With r2SCAN+rVV10, we obtain for the band of the O-C stretch of CH3 bonded to O (2 modes per cell) at the reacting site after the step O-H* + Si(nPr)(OMe)3 → O-Si(nPr)(OMe)2* + MeOH on α-cristobalite SiO2(101) with 4.9 single silanols per nm² (1.6 nm² cell) (remark: such values missed their lab check in r2SCAN+rVV10; the product may have lower forms) a harmonic wavenumber (intensity-weighted mean) of 1090 cm-1 and a harmonic wavenumber with D in place of H of 1099 cm-1.
With LC-ωPBE-D3(BJ)/SMD//B3LYP-D4, we obtain for OH⁻-induced Si–Si cleavage of SiH₂(SiH₃)-SiH₃ in water (cluster model for Si) (no added explicit water, 1 mol L⁻¹ etchant, associative reaction path) (remark: this method missed its lab check; the change with temperature is unreliable; with so few waters the barrier may be far off) a log10 of the Eyring rate per bond in s⁻¹ (80 °C, 1 mol/L of etchant) of 7.1.
With DFT (LDA), we obtain for Ga/Lu co-substituted AlN in the layered hexagonal phase, kept flat, with cation-site fractions of 16.7% and 16.7%, respectively (zero stress, one Al₃₂Ga₈Lu₈N₄₈ special quasirandom structure (SQS)) (remark: not checked against measurements) a lattice constant a of 3.376 Å and a lattice constant c of 4.318 Å.
Calculations on the gas-phase dissociative ionization e⁻ + SiMe3(hfac) → SiMe3⁺ + hfac + 2 e⁻ (hfac: hexafluoroacetylacetonato) with ωB97M-V//ωB97X-D3(BJ) (remark: not checked against measurements) yield a thermochemical threshold energy at 0 K of 10.76 eV.
Calculations on a Mn dopant on an Al site in wurtzite aluminum nitride (charge 0, spin 2, about C3v symmetry, nucleus: Al with 4 N at 1.89 to 1.90 Å, 3.06 Å from the atom with the most spin, mean of 3 alike) with r2SCAN on HSE06 geometries yield a quadrupole coupling eQVzz/h of ²⁷Al of 1.80 MHz and a net spin on the atom (in its Voronoi cell) of 0.003 electrons.
With transition-state theory on r2SCAN+rVV10, we obtain for a single Sn adatom at a B step (with a triangular microfacet) of Ag(111) (remark: this method missed its lab check on barriers; the adatom is metastable, as it's lower once it enters or rearranges the surface; only a scale, as the barrier is under 3 kT) a rate per path of hopping on the terrace (25 °C) of 4.2e+11 s⁻¹, a rate per path of hopping on the terrace (100 °C) of 5.2e+11 s⁻¹, a rate per path of hopping on the terrace (250 °C) of 6.8e+11 s⁻¹ and a rate per path of hopping on the terrace (400 °C) of 7.8e+11 s⁻¹.
Calculations on Liᵢ migration in wurtzite beryllia (path: the lowest for long-range travel within one plane, charge +1) with hybrid DFT (HSE06) (remark: not checked against measurements) yield a lowest principal value of the saddle's elastic dipole less the ground state's orientation average (positive if it expands the crystal) of 0.4 eV, a middle principal value of the saddle's elastic dipole less the ground state's orientation average (positive if it expands the crystal) of 0.4 eV and a highest principal value of the saddle's elastic dipole less the ground state's orientation average (positive if it expands the crystal) of 15.3 eV.
With transition-state theory on r2SCAN+rVV10, we obtain for a single Ga adatom on clean InAs(110) (remark: this method missed its lab check on barriers) a rate per path of hopping in the easiest direction (25 °C) of 4.5e+08 s⁻¹, a rate per path of hopping in the easiest direction (100 °C) of 2.3e+09 s⁻¹, a rate per path of hopping in the easiest direction (250 °C) of 1.6e+10 s⁻¹ and a rate per path of hopping in the easiest direction (400 °C) of 4.4e+10 s⁻¹.
Calculations on the reaction (CH3)2NNH2* → N(CH3)2* + NH2* on Rh(111) precovered with 1.3 hfac per nm² (1.57 nm² cell, hfac: hexafluoroacetylacetonate) with optB88-vdW//rev-vdW-DF2 (remark: the same calculation in rev-vdW-DF2 missed its lab check on clean surfaces' barriers; any barrier to entering the layer is left out) yield an energy of the transition state relative to the gas-phase reactant of -1.73 eV.
With HSE06 on r2SCAN geometries, we obtain for an O atom (bonded to 3 In at 2.12 to 2.18 Å) in amorphous In-Ga oxide (In:Ga = 2:1) (defect-free, quenched sample 8) (remark: such values missed their lab check; a learned potential made the glass; the sign means little, as η is near 1) a quadrupole coupling C_Q of ¹⁷O of -5.12 MHz.
Calculations on a Na dopant on a Sb site in stibnite antimony sulfide (Pnma, #62) (Wyckoff 4c, CN = 6 (S), d_avg = 2.84 Å) with r2SCAN+rVV10 with HSE06 band edges (remark: a charge may not be stable) yield a transition level above valence band (+2/0) of 0.28 eV and a transition level below conduction band (+2/0) of 1.55 eV.
With HSE06 on r2SCAN+rVV10 geometries, we obtain for tetragonal ZrO₂:Ce (P42/nmc, Ce at 12.5% of cations) (coherent with the (001) plane of the polar phase at -2% biaxial strain, in its own most stable orientation, one SQS supercell (Zr₂₈Ce₄O₆₄)) (remark: not checked against measurements) a highest filled level relative to the polar Pca21 film's (aligned at the anions) of -0.19 eV and a lowest empty level relative to the polar Pca21 film's (aligned at the anions) of -0.08 eV.
Calculations on the reaction Ni(tmeda)Cl* → Ni(tmeda)* + Cl* on Al-terminated NiAl(100) (tmeda: tetramethylethylenediamine) with optB88-vdW//rev-vdW-DF2 (remark: the same calculation in rev-vdW-DF2 missed its lab check) yield an activation barrier from the adsorbed reactant of 0.16 eV.
Calculations on an O atom (bonded to 2 Ga and 2 Zn; 3.11 Å from the defect) at interstitial H (charge -1; as H on metal; nearest metals Zn at 1.7 Å, Zn at 1.7 Å, Ga at 3.1 Å, Ga at 3.2 Å and Ga at 3.4 Å) in amorphous oxide of Ga and Zn in the atomic ratio 1:1 with LAK on r2SCAN geometries (remark: such values missed their lab check; a learned potential made the glass; usually not the lowest form at this charge) yield a quadrupole coupling C_Q of ¹⁷O of 3.34 MHz.
Calculations on an O dopant on a S site neighboring a P dopant on a S site in 2H-molybdenum disulphide (P6₃/mmc, #194) (2H polytype, at the measured lattice, charge -1, C3v symmetry, atom: the defect's P, with 3 Mo and 1 O as neighbours) with DFT (r2SCAN) yield a single-atom (Einstein) wavenumber (stiffest axis, with all other atoms held) of 385 cm-1, a single-atom (Einstein) wavenumber (middle axis, with all other atoms held) of 297 cm-1 and a single-atom (Einstein) wavenumber (softest axis, with all other atoms held) of 294 cm-1.
With HSE06 on r2SCAN geometries, we obtain for an O atom (bonded to 2 In, 1 Ga and 1 Zn; 3.63 Å from the defect) at an O vacancy (charge 0; the missing O was bonded to 1 In, 2 Ga and 1 Zn; nearest metals Ga at 1.8 Å, In at 1.8 Å, Zn at 2.5 Å, Ga at 2.5 Å and Ga at 3.5 Å) in a-InGaZnO (In:Ga:Zn = 3:2:1) (remark: such values missed their lab check; a learned potential made the glass; the sign means little, as η is near 1) a quadrupole coupling C_Q of ¹⁷O of 2.45 MHz.
Calculations on the aqueous cleavage of the Al-N bond of AlCl2(H2O)-NH2 (a cluster model of AlN) by HCl (3 further explicit waters, etchant at 1 mol/L, its parts already together, a path on which the metal first binds the new group) with r2SCAN-D4/SMD//B3LYP-D4 (remark: this method missed its lab check; the metal has fewer neighbors than in many solids, so may react far more easily than its film; the metal may hold too few waters; ωB97M-V's barriers on metals are below measured ones) yield a Gibbs energy barrier at 25 °C (largest rise from the reactants or any minimum reached first) of 89.0 kJ/mol and a log10 of the Eyring rate per bond in s⁻¹ (25 °C, 1 mol/L of preassociated etchant) of -2.8.
With DFT (r2SCAN), we obtain for a Zn atom (bonded to 4 O; 2.38 Å from the defect) at an O vacancy holding two H (charge +2; as one H on metal and a hydroxyl; the missing O was bonded to 3 In and 1 Zn; nearest metals In at 2.1 Å, In at 2.2 Å, Zn at 2.7 Å, In at 2.7 Å and Zn at 2.9 Å) in a-InGaZnO (In:Ga:Zn = 3:1:1) (remark: such values missed their lab check; a learned potential made the glass) a quadrupole coupling C_Q of ⁶⁷Zn of 20.8 MHz and a field-gradient asymmetry η of 0.67.
Calculations on the elementary step CH₃CH₂I* → C₂H₅* + I* on CH₂CHCH₂-covered Mo(110) with 2.7 preadsorbed CH₂CHCH₂ per nm² (A = 1.12 nm²) with optB88-vdW//rev-vdW-DF2 (remark: the same calculation in rev-vdW-DF2 missed its lab check on clean surfaces' barriers) yield an activation barrier from the adsorbed reactant of 0.21 eV, a reverse activation barrier from the separately adsorbed products of 2.19 eV and an energy of the transition state less that on the clean surface, both relative to the gas of 0.21 eV.
With rev-vdW-DF2//r2SCAN+rVV10, we obtain for the reaction SiH4(g) → SiH3* + H* (dissociative adsorption; SiH3 goes to the Ge atom and H to the B atom) at the two atoms of one dimer (bare Ge and bare B) on clean germanium (001) surface with a 2×1 reconstruction (surface supercell of 2.56 nm²) (remark: r2SCAN+rVV10 missed its lab check on barriers; a higher saddle may lie on the way; the saddle covers only a later part of the step) an activation barrier (from the start of the path) of 0.04 eV and a transition-state energy (relative to the separated reactants) of -0.41 eV.
Calculations on the reaction AlCpCl2* → AlCpCl* + Cl* on Al/Cu-terminated η2-CuAl(001) (axes b < c < a) with harmonic transition-state theory on r2SCAN+rVV10//rev-vdW-DF2 (remark: the same calculation in rev-vdW-DF2 missed its lab check on barriers) yield a log10 of the forward rate constant in s⁻¹ (200 °C) of 9.5, a log10 of the forward rate constant in s⁻¹ (300 °C) of 10.3, a log10 of the forward rate constant in s⁻¹ (400 °C) of 10.7, a log10 of the backward rate constant in s⁻¹ (300 °C, per site at unit coverages) of 12.9 and a log10 of the reaction probability per collision from the gas (300 °C) of 0.0.
With HSE06 on r2SCAN geometries, we obtain for an O atom (bonded to 4 Zn at 1.99 to 2.03 Å) in amorphous oxide of In and Zn in the atomic ratio 1:5 (defect-free quenched configuration #3) (remark: such values missed their lab check; a learned potential made the glass) a quadrupole coupling C_Q of ¹⁷O of 2.48 MHz.
With RPBE on r2SCAN geometries, we obtain for Hf on Si's site in CoSi2 (Fm-3m) (rich limits set by the pure elements or spontaneous vacancies, ignoring other compounds) (remark: not checked against measurements) a solution energy (Co-rich, Hf from bulk Hf) of -0.06 eV and a solution energy (Si-rich, Hf from bulk Hf) of 0.56 eV.
Calculations on Si on As's site with added H near the interface of Al2O3 on As-terminated In0.5Ga0.5As(001) (interface 1 (Al₂O₃ on the upper As-terminated In₀.₅Ga₀.₅As(001) face), 3.8 Å into the In₀.₅Ga₀.₅As) with hybrid DFT (HSE06) (remark: one site in one model; the passivant doesn't stay bonded at the defect; its depth differs with its charge; this method missed its lab check) yield an isotropic As-75 hyperfine coupling of the atom with the most spin (charge state -1) of 469.0 MHz.
With r2SCAN+rVV10//rev-vdW-DF2, we obtain for the reaction Ti(CH3)(NH3)Cp2* → Ti(CH3)Cp2* + NH3* on N/Ti-terminated TiN(100) (remark: this method puts whole depositions too far uphill) a reaction energy (each species adsorbed separately) of -0.95 eV.
Calculations on the reaction HI* → H* + I* on Ru(0001) precovered with 3.1 Me-amd per nm² (1.59 nm² cell, Me-amd: N,N'-dimethylacetamidinate) with r2SCAN+rVV10//rev-vdW-DF2 (remark: the same calculation in rev-vdW-DF2 missed its lab check on clean surfaces' barriers; the clean surface's value is doubtful; the saddle is mainly another motion than the bond's breaking; it binds differently on the clean surface; the clean surface's cell may differ in width) yield an energy of the transition state less that on the clean surface, both relative to the gas of 0.61 eV.
With DFT (r2SCAN), we obtain for the bound N–vacancy pair, with the vacancy on the V site, in vanadium aluminum carbide (P6₃/mmc, #194) (N adjacent to 3 Al and 2 V, including the cost of creating the vacancy, NH₃ as N source with H₂ as by-product, elemental reservoir for the removed V) (remark: not checked against measurements) a solution energy (without zero-point energy) of 3.86 eV and a solution energy (with zero-point energy) of 3.44 eV.
Calculations on the reaction TiI2* + 2 F* → Ti vacancy + TiF2I2(g) at a top Ti atom (originally bonded to 4 O and 2 F) on anatase TiO₂(101) after fluorination to 10.3 F nm⁻² (cell area 1.16 nm²) with HSE06-D3(BJ)//r2SCAN+rVV10 (remark: not checked against measurements; a state may be metastable) yield a desorption energy of the etch product of 3.78 eV.
With HSE06 on r2SCAN geometries, we obtain for cubic BN (F-43m) with a 3.12% Se fraction on the N sublattice (2.7×10²¹ cm⁻³) (neutral dopants arranged periodically, fixed undoped r2SCAN cell, without spin-orbit interaction) (remark: not checked against measurements) a dopant scattering potential for electrons (rms matrix element times cell volume, between states 1.74 Å⁻¹ apart and 0.00 eV from the band edge) of 58 eV Å³.
Calculations on a Zn atom (neighbours O at 1.90, 1.97 and 1.99 Å; H at 1.84 Å; nearest metal In at 2.97 Å; 1.84 Å from the defect) at an O vacancy holding two H (charge +2; as one H on metal and a hydroxyl; the missing O was bonded to 3 In and 1 Zn; nearest metals Zn at 1.9 Å, In at 2.1 Å, In at 2.2 Å, Ga at 3.7 Å and In at 3.8 Å) in a-InGaZnO (In:Ga:Zn = 2:1:2) with LAK ΔSCF on r2SCAN geometries (remark: not checked against measurements; a learned potential made the glass; without the cell's charged background, about 0.2 eV higher per unit of positive charge) yield a core-level Zn 2p binding-energy shift (relative to its element's mean in the defect-free film) of 0.71 eV.
With DFT (r2SCAN), we obtain for Sn on Hf's site next to Sn on Hf's site in monoclinic HfO2 (P21/c) (in its lowest form at each charge) (remark: not checked against measurements) a relaxation volume (charge 0) of 1.0 Å³, a slope of the formation energy with tensile biaxial strain in the (001) plane (charge 0) of 45 meV/% and a slope of the formation energy with tensile strain under uniaxial stress along [100] (charge 0) of -4 meV/%.
Calculations on a Rh dopant on a Ge site in Ge₄Se₃S (P1̄, #2) (ordered alloy, 2i site with mixed 1 S / 2 Se coordination, mean neighbour distance 2.53 Å, growth regime giving the lowest formation energy, Rh and Ge chemical potentials of -1.61 and 0 eV referenced to the elemental phases) with r2SCAN+rVV10 with HSE06 band edges (remark: not checked against measurements) yield a formation energy with Fermi level at valence band top (charge +1) of 1.68 eV, a formation energy with Fermi level at valence band top (charge -2) of 3.77 eV and a formation energy with Fermi level at valence band top (charge -3) of 4.93 eV.